{"compound": "sapphire (aluminum oxide)", "system": "Ge_Al–v_O center, charge -2, spin 1/2, about C1 symmetry, nucleus: Al with 5 O at 1.78 to 2.19 Å, 2.36 Å from the atom with the most spin", "method": "HSE06", "remark": "the isotropic part lacks core polarization", "a_iso(²⁷Al) [MHz]": 99.0, "axial hyperfine coupling constant b of ²⁷Al with A∥ = a + 2b [MHz]": 5.90}
{"compound": "Mo(NtBu)2(NMe2)2 adsorbed on bare Ru(0001)", "system": "adsorbed as the whole molecule, 0.63 per square nanometre", "method": "r2SCAN+rVV10", "remark": "this method missed its lab check; partly dissociated, with a bond stretched by over 18%", "E_ads (negative for stable adsorption) [eV]": -4.48}